LuMn4Al8 in I4/mmm
functional: PBEsol
V/N: 14.1 A^3/atom